DFT (PBEsol) gives CdScAsS (No. 160) a bulk modulus of 57 GPa.
r2SCAN+rVV10 predicts that BaSnF4 (Amm2) (on the lattice of BaGeF4) has a computed band gap of 3.05 eV.
DFT (PBEsol) predicts that LuAuGe (No. 186) (-2% uniaxial strain along [1-100]) has a computed band gap of 0.00 eV.
PBEsol+D3(BJ) predicts that ordered In₀.₅Al₀.₅P₀.₅As₀.₅ (No. 115) has a computed smallest direct gap of 0.940 eV.
r2SCAN meta-GGA gives Ba2H2O2ClBr (P3m1) a computed band gap of 5.12 eV.
rVV10 gives titanium difluoride (No. 160) a lowest optical phonon at the zone centre (negative if imaginary) of 293.1 cm⁻¹.
r2SCAN meta-GGA predicts that mercury(II) molybdate (No. 15) has a static permittivity of 11.6.
PET-OMat-S (machine-learned potential) gives Ca₄SnN₄ (No. 2) a bulk modulus of 84 GPa.
PET-OMAD-S (machine-learned potential) predicts that Ag₂CuVTe₄ (No. 111) has a shear modulus (Hill average) of 10.05 GPa, a Young's modulus (Hill average) of 25.81 GPa, an elastic constant C11 of 33.01 GPa, an elastic constant C12 of 11.24 GPa, an elastic constant C13 of 13.81 GPa and an elastic constant C33 of 35.84 GPa.
rVV10 gives PbGe9 (R3m) a density of states within about 0.2 eV of the Fermi level of 0.087 states/eV per atom.
PET-OMAD-S (machine-learned potential) predicts that Ti₄PtZn (No. 65) (on the lattice of Hf4PtZn) has a lowest optical phonon at the zone centre (negative if imaginary) of -42.38 cm⁻¹.
rSCAN gives ordered Mg₀.₈Hg₀.₂O (No. 87) (remark: doubtful: it includes the strain energy of another functional's geometry) an energy of formation of -2.38 eV/atom.
DFT (PBEsol) gives ordered Sc₀.₅Al₀.₅N (No. 123) (at 6 GPa) a computed smallest direct gap of 0.546 eV.
HSE06 hybrid DFT gives Li3NbO4 (I4/mmm) (at 4.5 GPa) a computed band gap of 2.57 eV.
r2SCAN+rVV10 gives Sn₂PtS₆ (No. 164) a hole mass (harmonic mean over directions) of 2.285 m_e.
HSE06 hybrid DFT gives ordered MoS₀.₅Se₀.₅Te (No. 160) (+2.4% biaxial strain in the (0001) plane, other dimensions held) a computed band gap of 0.52 eV.